DFT results

1. bixbyite indium sesquioxide, N_O–Zn_In complex, charge +2, spin 1, on the In site with 6 O at a mean 2.19 Å, about C1 symmetry, nucleus: Zn with 4 O at 1.98 to 2.10 Å and 1 N at 2.21 Å, part of the defect, 2.21 Å from the atom with the most spin: DD-PBE0 on HSE06 geometries (remark: the isotropic part lacks core polarization) a_iso(⁶⁷Zn) -1.21 MHz, Zn-67 anisotropic HFCC A_dip (A∥ = A_iso + 2A_dip) 1.90 MHz
2. hexagonal lanthanum(III) oxide (P-3m1), Zn_La, charge +2, spin 3/2, about C3v symmetry, nucleus: Zn with 4 O at 2.00 to 2.06 Å, part of the defect, 3.36 Å from the atom with the most spin: PBEsol on HSE06 geometries (remark: a lower, rearranged state exists; the ground state is unsure; the isotropic part lacks core polarization) a_iso(⁶⁷Zn) -2.63 MHz, Zn-67 anisotropic HFCC A_dip (A∥ = A_iso + 2A_dip) 0.01 MHz
3. alpha-aluminium oxide (R-3c), Ge_Al–Zn_Al complex, charge +1, spin 1/2, about C1 symmetry, nucleus: Zn with 6 O at 1.92 to 2.18 Å, part of the defect, 2.08 Å from the atom with the most spin: DD-PBE0 on HSE06 geometries (remark: the isotropic part lacks core polarization) a_iso(⁶⁷Zn) -82.4 MHz, Zn-67 anisotropic HFCC A_dip (A∥ = A_iso + 2A_dip) -19.2 MHz
4. monoclinic IGZO (P2/m), Li_Zn–Mg_Zn complex, Ga and Zn ordered in rows, charge 0, spin 1/2, about C1 symmetry, nucleus: Zn with 4 O at 1.97 to 2.03 Å, 2.03 Å from the atom with the most spin: r2SCAN on HSE06 geometries (remark: the isotropic part lacks core polarization) a_iso(⁶⁷Zn) -14.7 MHz, Zn-67 anisotropic HFCC A_dip (A∥ = A_iso + 2A_dip) -1.24 MHz